DFT results

La₂Ni (space group P-62m) was studied in r2SCAN meta-GGA, where its width of hyperbolic range equals 0.00 eV and its mean interband ε2 from 800 to 2500 nm equals 41.